Simulation summary

[r2SCAN meta-GGA] ScN (P6̄m2) (remark: doubtful: it includes the strain energy of another functional's geometry): energy relative to the rocksalt structure = 549.5 meV/atom
[DFT-LDA] ScY2Al2N5 (C2/m): energy of formation = -1.80 eV per atom